Relaxed structures from a DFT study of the reaction O-H* + CoCp2 → O-Co(C5H5)* + CpH (first ligand exchange) on hydroxylated monoclinic HfO2(-111), with 2.3 terminal OH and 2.3 bridging OH per nm²

They can include metastable forms and reference structures, such as a clean host or a free molecule. Learned potentials proposed many of the starting structures, and made any amorphous part.

A slab (C5CoH16Hf36O78, net moment 1 μB), relaxed in r2SCAN+rVV10 with the first 45 atoms held:
136
Lattice="11.8704 0 0 -4.9449 11.0328 0 0 0 30" pbc="T T F"
H 5.751 0.775 6.004
H 0.148 4.439 6
H 6.411 8.122 6.001
O 6.536 0.742 6.556
O 0.933 4.409 6.553
O 7.196 8.091 6.554
H 7.313 2.317 6.789
H 1.708 5.995 6.787
H -3.897 9.674 6.787
O 7.827 3.063 7.194
O 2.221 6.74 7.193
O -3.384 10.418 7.194
O 10.59 0.437 7.717
O 4.985 4.115 7.717
O -0.62 7.793 7.717
O 4.18 0.523 7.891
O -1.425 4.201 7.891
O 4.84 7.878 7.891
O 1.743 1.992 8.309
Hf 9.5 2.307 8.263
O 8.008 5.67 8.308
Hf 3.895 5.984 8.263
O 2.403 9.348 8.307
Hf -1.71 9.662 8.263
Hf 6.26 0.164 8.485
O 8.253 0.694 8.528
Hf 3.756 2.563 8.468
Hf 0.655 3.841 8.484
O 2.648 4.372 8.528
Hf -1.849 6.241 8.467
Hf 6.92 7.519 8.484
O -2.957 8.05 8.527
Hf 4.416 9.918 8.467
Hf 0.508 0.409 8.787
Hf 6.774 4.087 8.787
Hf 1.168 7.764 8.787
O 5.817 2.115 9.188
O 0.213 5.793 9.187
O 6.478 9.47 9.187
O -0.555 2.245 9.378
O 5.71 5.923 9.378
O 0.105 9.6 9.378
O 8.502 3.201 9.729
O 2.897 6.879 9.728
O -2.708 10.556 9.728
O 3.697 2.766 10.435
O -1.905 6.448 10.439
O 4.357 10.118 10.433
O 6.611 0.146 10.784
O 1.007 3.827 10.79
O 7.277 7.497 10.791
O 0.206 0.3 10.938
O 6.471 3.979 10.938
O 0.867 7.655 10.941
Hf 5.49 1.977 11.294
Hf -0.121 5.661 11.308
Hf 6.156 9.328 11.294
Hf -0.266 2.276 11.542
Hf 6 5.957 11.545
O 4.226 0.414 11.624
O -1.381 4.089 11.617
O 4.885 7.769 11.618
Hf 0.392 9.632 11.551
O 9.625 1.681 11.672
Hf 8.511 3.495 11.749
O 4.018 5.361 11.674
O -1.579 9.035 11.685
Hf 2.907 7.173 11.751
Hf -2.698 10.845 11.754
Hf 8.361 0.119 11.978
Hf 2.754 3.798 11.983
Hf -2.836 7.469 12.007
O 1.774 1.791 12.357
O 8.035 5.471 12.363
O 2.426 9.15 12.361
O 7.233 1.949 12.497
O 1.632 5.63 12.512
O -3.97 9.302 12.488
O 4.553 3.016 12.844
O 5.208 10.366 12.84
O -1.053 6.668 12.872
O -0.274 2.531 13.574
O 5.982 6.213 13.579
O 0.374 9.894 13.587
O 8.799 3.503 13.904
O 3.202 7.204 13.922
O -2.401 10.885 13.938
O 2.427 3.662 14.082
O -3.16 7.331 14.107
O 3.085 11.02 14.08
Hf 1.473 1.678 14.51
Hf 7.737 5.358 14.508
Hf 2.123 9.036 14.509
O 5.6 1.413 14.724
O 6.233 8.755 14.719
Hf 7.594 1.936 14.791
Hf 4.495 3.23 14.805
O 0 5.057 14.777
Hf 1.994 5.606 14.8
Hf -3.658 9.289 14.817
Hf 5.139 10.57 14.803
Hf -1.108 6.837 14.881
O 0.223 0.106 14.998
Hf -1.265 3.442 15.036
O 6.509 3.782 15.011
Hf 5.008 7.148 15.039
O 0.913 7.445 15.021
Hf -0.584 10.873 15.04
O 9.656 1.568 15.415
O 4.062 5.252 15.412
O -1.495 8.952 15.425
O 3.273 1.686 15.577
O -2.355 5.262 15.563
O 3.914 9.022 15.58
O 0.42 2.701 16.103
O 6.705 6.423 16.099
O 1.099 10.108 16.091
H 0.94 3.447 16.5
H 7.243 7.175 16.474
H 1.62 10.863 16.483
O 7.299 1.353 16.725
O 1.723 5.002 16.733
O -3.735 8.678 16.666
Co -2.012 8.348 17.182
H 8.088 1.311 17.271
H 2.516 4.96 17.275
H -0.221 6.024 17.391
H 0.749 8.487 17.81
C -0.758 6.834 17.873
C -0.187 8.113 18.194
H 9.112 5.983 18.395
C -2.042 6.786 18.484
C -1.085 8.826 19.02
C -2.251 8.023 19.175
H -0.94 9.824 19.402
H -3.158 8.309 19.683

A slab (C5CoH16Hf36O78, net moment 1 μB), relaxed in r2SCAN+rVV10 with the first 45 atoms held:
136
Lattice="11.8704 0 0 -4.9449 11.0328 0 0 0 30" pbc="T T F"
H 5.751 0.775 6.004
H 0.148 4.439 6
H 6.411 8.122 6.001
O 6.536 0.742 6.556
O 0.933 4.409 6.553
O 7.196 8.091 6.554
H 7.313 2.317 6.789
H 1.708 5.995 6.787
H -3.897 9.674 6.787
O 7.827 3.063 7.194
O 2.221 6.74 7.193
O -3.384 10.418 7.194
O 10.59 0.437 7.717
O 4.985 4.115 7.717
O -0.62 7.793 7.717
O 4.18 0.523 7.891
O -1.425 4.201 7.891
O 4.84 7.878 7.891
O 1.743 1.992 8.309
Hf 9.5 2.307 8.263
O 8.008 5.67 8.308
Hf 3.895 5.984 8.263
O 2.403 9.348 8.307
Hf -1.71 9.662 8.263
Hf 6.26 0.164 8.485
O 8.253 0.694 8.528
Hf 3.756 2.563 8.468
Hf 0.655 3.841 8.484
O 2.648 4.372 8.528
Hf -1.849 6.241 8.467
Hf 6.92 7.519 8.484
O -2.957 8.05 8.527
Hf 4.416 9.918 8.467
Hf 0.508 0.409 8.787
Hf 6.774 4.087 8.787
Hf 1.168 7.764 8.787
O 5.817 2.115 9.188
O 0.213 5.793 9.187
O 6.478 9.47 9.187
O -0.555 2.245 9.378
O 5.71 5.923 9.378
O 0.105 9.6 9.378
O 8.502 3.201 9.729
O 2.897 6.879 9.728
O -2.708 10.556 9.728
O 3.698 2.761 10.435
O -1.905 6.442 10.434
O 4.355 10.12 10.432
O 6.61 0.15 10.791
O 1.01 3.82 10.788
O 7.273 7.496 10.786
O 0.205 0.303 10.936
O 6.472 3.978 10.938
O 0.866 7.657 10.942
Hf 5.491 1.976 11.295
Hf -0.111 5.653 11.292
Hf 6.151 9.331 11.291
Hf -0.267 2.274 11.546
Hf 5.998 5.954 11.547
O 4.227 0.412 11.626
O -1.379 4.089 11.616
O 4.886 7.767 11.62
Hf 0.388 9.634 11.577
O 9.624 1.684 11.676
O 4.02 5.359 11.672
Hf 2.905 7.174 11.749
O -1.582 9.033 11.681
Hf 8.513 3.496 11.75
Hf -2.693 10.846 11.755
Hf 8.359 0.122 11.979
Hf 2.757 3.797 11.982
Hf -2.847 7.473 11.985
O 1.774 1.785 12.365
O 8.038 5.471 12.36
O 2.426 9.153 12.357
O 7.232 1.955 12.51
O 1.632 5.629 12.5
O -3.971 9.308 12.476
O 4.557 3.01 12.844
O -1.046 6.673 12.845
O 5.205 10.365 12.835
O -0.277 2.536 13.577
O 5.988 6.205 13.582
O 0.351 9.87 13.616
O 8.805 3.52 13.92
O 3.207 7.193 13.916
O -2.381 10.867 13.957
O 2.429 3.669 14.073
O -3.155 7.34 14.081
O 3.087 11.022 14.077
Hf 1.475 1.676 14.512
Hf 7.743 5.362 14.509
Hf 2.118 9.031 14.5
O 0 5.05 14.749
O 6.239 8.751 14.705
O 5.589 1.401 14.778
Hf 7.588 1.931 14.802
Hf 4.496 3.231 14.803
Hf 1.996 5.6 14.805
Hf -1.096 6.842 14.809
Hf -3.659 9.29 14.797
Hf 5.137 10.569 14.796
O 0.215 0.112 14.972
Hf -1.259 3.449 15.041
O 6.515 3.781 15.009
Hf 5.005 7.151 15.035
O 0.914 7.427 15.014
Hf -0.607 10.856 15.136
O 9.653 1.569 15.417
O 4.064 5.253 15.421
O -1.466 8.861 15.473
O 3.258 1.72 15.571
O -2.336 5.319 15.576
O 3.926 9.014 15.568
O 0.423 2.701 16.109
O 6.709 6.421 16.099
O 1.173 10.074 16.07
H 0.939 3.46 16.495
H 7.251 7.139 16.506
H 1.687 10.823 16.473
O 7.308 1.349 16.745
O 1.708 4.997 16.734
O -3.732 8.755 16.667
Co -2.114 9.392 17.202
H 8.108 1.32 17.276
H 2.505 4.95 17.268
H 4.689 0.616 17.602
C -0.905 10.878 18.006
H 2.058 0.868 18.155
H 0.501 9.16 18.32
C 2.682 0.021 18.397
C -0.467 9.597 18.507
C -2.659 9.881 19.106
C -1.537 9.006 19.203
H -3.657 9.669 19.455
H -1.539 8.022 19.647

A slab (C5CoH16Hf36O78, net moment 1 μB), relaxed in r2SCAN+rVV10 with the first 45 atoms held:
136
Lattice="11.8704 0 0 -4.9449 11.0328 0 0 0 30" pbc="T T F"
H 5.751 0.775 6.004
H 0.148 4.439 6
H 6.411 8.122 6.001
O 6.536 0.742 6.556
O 0.933 4.409 6.553
O 7.196 8.091 6.554
H 7.313 2.317 6.789
H 1.708 5.995 6.787
H -3.897 9.674 6.787
O 7.827 3.063 7.194
O 2.221 6.74 7.193
O -3.384 10.418 7.194
O 10.59 0.437 7.717
O 4.985 4.115 7.717
O -0.62 7.793 7.717
O 4.18 0.523 7.891
O -1.425 4.201 7.891
O 4.84 7.878 7.891
O 1.743 1.992 8.309
Hf 9.5 2.307 8.263
O 8.008 5.67 8.308
Hf 3.895 5.984 8.263
O 2.403 9.348 8.307
Hf -1.71 9.662 8.263
Hf 6.26 0.164 8.485
O 8.253 0.694 8.528
Hf 3.756 2.563 8.468
Hf 0.655 3.841 8.484
O 2.648 4.372 8.528
Hf -1.849 6.241 8.467
Hf 6.92 7.519 8.484
O -2.957 8.05 8.527
Hf 4.416 9.918 8.467
Hf 0.508 0.409 8.787
Hf 6.774 4.087 8.787
Hf 1.168 7.764 8.787
O 5.817 2.116 9.188
O 0.213 5.793 9.187
O 6.478 9.47 9.187
O -0.556 2.245 9.378
O 5.71 5.923 9.378
O 0.104 9.6 9.378
O 8.502 3.201 9.728
O 2.897 6.879 9.728
O -2.708 10.556 9.728
O 3.697 2.765 10.435
O -1.91 6.439 10.434
O 4.362 10.116 10.433
O 6.613 0.157 10.787
O 1.005 3.822 10.788
O 7.273 7.502 10.788
O 0.206 0.298 10.939
O 6.472 3.975 10.939
O 0.862 7.653 10.939
Hf 5.486 1.978 11.295
Hf -0.114 5.655 11.294
Hf 6.156 9.33 11.296
Hf -0.27 2.272 11.549
Hf 5.994 5.953 11.547
O 4.223 0.415 11.613
O -1.38 4.088 11.623
O 4.887 7.769 11.625
Hf 0.394 9.633 11.553
O 9.619 1.681 11.673
Hf 8.514 3.498 11.747
O 4.018 5.361 11.674
O -1.585 9.034 11.678
Hf 2.903 7.181 11.758
Hf -2.694 10.849 11.758
Hf 8.362 0.106 11.979
Hf 2.753 3.8 11.983
Hf -2.85 7.472 11.986
O 2.431 9.156 12.346
O 1.766 1.792 12.361
O 8.033 5.469 12.359
O 7.232 1.953 12.523
O 1.628 5.63 12.501
O -3.971 9.306 12.507
O 4.551 3.013 12.844
O -1.06 6.679 12.844
O 5.219 10.363 12.844
O -0.299 2.507 13.586
O 5.979 6.197 13.58
O 0.372 9.893 13.574
O 8.799 3.519 13.917
O 3.194 7.195 13.925
O -2.405 10.879 13.942
O 2.417 3.662 14.075
O -3.188 7.33 14.084
O 3.102 11.019 14.071
Hf 1.474 1.674 14.514
Hf 7.73 5.358 14.515
Hf 2.1 9.057 14.543
O 5.594 1.408 14.748
O -0.019 5.053 14.739
O 6.256 8.744 14.731
Hf 7.582 1.924 14.75
Hf 4.485 3.218 14.807
Hf 1.978 5.603 14.798
Hf -1.116 6.88 14.807
Hf -3.616 9.282 14.802
Hf 5.154 10.557 14.809
O 0.235 0.093 15.022
Hf -1.265 3.459 15.041
O 6.513 3.767 15.027
Hf 4.996 7.148 15.03
O 0.892 7.425 14.995
Hf -0.569 10.811 15.096
O 4.051 5.244 15.419
O -1.561 8.898 15.421
O 9.616 1.576 15.453
O 3.253 1.697 15.576
O -2.35 5.333 15.58
O 3.934 9.016 15.575
O 1.108 10.033 16.018
O 0.411 2.709 16.107
O 6.677 6.395 16.102
H 0.926 3.462 16.499
H 7.189 7.151 16.495
O 1.691 5.02 16.736
O 7.955 8.709 16.742
O 7.295 1.315 16.764
H 8.121 1.319 17.258
H 2.499 4.977 17.254
H -3.11 8.625 17.259
Co 5.992 0.11 17.511
H -1.832 10.964 17.684
C -0.891 11.03 18.217
H 4.341 2.194 18.434
H -0.26 8.889 18.467
C 4.67 1.192 18.662
C -0.099 9.929 18.706
C 5.829 0.833 19.426
C 0.964 10.447 19.484
H 6.526 1.529 19.867
H 1.741 9.869 19.959

A slab (C5CoH16Hf36O78, net moment 3 μB), relaxed in r2SCAN+rVV10 with the first 45 atoms held:
136
Lattice="11.8704 0 0 -4.9449 11.0328 0 0 0 30" pbc="T T F"
H 5.751 0.775 6.004
H 0.148 4.439 6
H 6.411 8.122 6.001
O 6.536 0.742 6.556
O 0.933 4.409 6.553
O 7.196 8.091 6.554
H 7.313 2.317 6.789
H 1.708 5.995 6.787
H -3.897 9.674 6.787
O 7.827 3.063 7.194
O 2.221 6.74 7.193
O -3.384 10.418 7.194
O 10.59 0.437 7.717
O 4.985 4.115 7.717
O -0.62 7.793 7.717
O 4.18 0.523 7.891
O -1.425 4.201 7.891
O 4.84 7.878 7.891
O 1.743 1.992 8.309
Hf 9.5 2.307 8.263
O 8.008 5.67 8.308
Hf 3.895 5.984 8.263
O 2.403 9.348 8.307
Hf -1.71 9.662 8.263
Hf 6.26 0.164 8.485
O 8.253 0.694 8.528
Hf 3.756 2.563 8.468
Hf 0.655 3.841 8.484
O 2.648 4.372 8.528
Hf -1.849 6.241 8.467
Hf 6.92 7.519 8.484
O -2.957 8.05 8.527
Hf 4.416 9.918 8.467
Hf 0.508 0.409 8.787
Hf 6.774 4.087 8.787
Hf 1.168 7.764 8.787
O 5.817 2.116 9.188
O 0.213 5.793 9.187
O 6.478 9.47 9.187
O -0.556 2.245 9.378
O 5.71 5.923 9.378
O 0.104 9.6 9.378
O 8.502 3.201 9.728
O 2.897 6.879 9.728
O -2.708 10.556 9.728
O 3.706 2.784 10.428
O -1.911 6.451 10.433
O 4.374 10.139 10.44
O 6.623 0.138 10.802
O 1.007 3.837 10.775
O 7.287 7.526 10.796
O 0.201 0.294 10.948
O 6.471 3.977 10.939
O 0.865 7.661 10.948
Hf 5.498 1.97 11.289
Hf -0.111 5.655 11.282
Hf 6.156 9.335 11.295
Hf -0.273 2.287 11.535
Hf 6.005 5.964 11.535
O 4.221 0.411 11.556
O -1.392 4.088 11.594
O 4.879 7.773 11.559
Hf 0.377 9.636 11.599
O 9.627 1.667 11.717
O 4.042 5.364 11.709
O -1.599 9.034 11.693
Hf -2.689 10.868 11.735
Hf 8.504 3.495 11.767
Hf 2.91 7.18 11.763
Hf 8.355 0.105 11.998
Hf 2.763 3.81 11.969
Hf -2.853 7.462 12.007
O 1.766 1.826 12.32
O 8.022 5.466 12.36
O 2.427 9.143 12.382
O 7.222 1.947 12.519
O 1.635 5.636 12.492
O -3.971 9.32 12.571
O 4.549 2.969 12.837
O -1.078 6.641 12.831
O 5.198 10.265 12.887
O 6.034 6.377 13.547
O -0.272 2.587 13.556
O 0.377 9.937 13.62
O -2.338 10.949 13.836
O 8.77 3.517 13.943
O 3.24 7.185 13.948
O 8.037 -0.001 14.091
O 2.46 3.697 14.07
O -3.218 7.326 14.115
Hf 1.482 1.725 14.459
Hf 2.102 9.05 14.523
Hf 7.727 5.415 14.554
O 0.03 5.037 14.737
Hf -3.505 9.389 14.744
O 0.245 0.161 14.836
O 5.567 1.37 14.841
Hf 7.568 1.907 14.815
Hf 4.48 3.155 14.803
Hf 2.003 5.621 14.813
Hf -1.097 6.831 14.784
Hf 5.173 10.604 14.83
Hf -1.266 3.466 15.031
O 0.918 7.432 14.985
O 6.482 3.775 15.056
Hf 5.097 7.233 15.054
O 6.41 8.842 15.121
O -1.488 8.791 15.158
Hf -0.711 10.798 15.197
O 9.684 1.569 15.418
O 4.136 5.245 15.477
O 3.944 9.049 15.545
O 3.226 1.726 15.577
O -2.33 5.309 15.581
O 0.423 2.7 16.098
O 6.593 6.266 16.079
O 1.055 10.032 16.143
O -2.591 10.392 16.448
H 0.935 3.448 16.493
H 1.589 10.768 16.538
O 7.388 1.264 16.742
O 1.721 5.067 16.738
H 1.922 0.114 16.864
Co 5.538 4.859 16.945
H 8.222 1.19 17.213
H 2.513 5.053 17.284
H 5.387 2.009 17.804
C 5.321 3.014 18.191
H 3.138 3.401 18.292
H 7.472 3.505 18.519
C 4.146 3.752 18.469
C 6.438 3.807 18.579
C 4.525 5.015 18.99
C 5.943 5.046 19.075
H 3.855 5.808 19.294
H 6.539 5.868 19.442
